Computed values

compound	space group	system	theory	remark	conduction band minimum below the vacuum level [eV]
cubic MgO2 (magnesium dioxide)	Pa-3, no. 205	(110) surface plane, 5.1-Å-thick slab	HSE06	-	1.9
tetragonal HfS (hafnium monosulfide)	I41md, no. 109	(110) surface plane, 17.9-Å-thick slab	HSE06	-	2.6
CaZrP2	R3m	(11-20) surface, 7.6 Å film	SOGGA	-	3.6
alpha-ZrI2	P21/m	sheet, 2 layers	r²SCAN	-	3.8
Bi5SbS3Te6	-	selenium atom occupying a tellurium lattice site (site 2 of 6) in a sheet, 1/12 substitution	r²SCAN	doubtful: the cells may differ in a second way, such as a distortion that only some of them made, so their differences needn't come from the stated change	4.3
BaLaNO	Pca21	(100) surface, 11.1 Å film	GGA-PBEsol	-	1.3
CdO (cadmium monoxide)	-	(101) slab, approximately 10 Å thick, with Hg on the outermost Cd sites	HLE17	-	5.4
rhombohedral ordered Mg0.5Hg0.5I (11-20) surface	R-3m, no. 166	8.2-Å-thick slab	sX-LDA	doubtful: the cells may differ in a second way, such as a distortion that only some of them made, so their differences needn't come from the stated change	3.1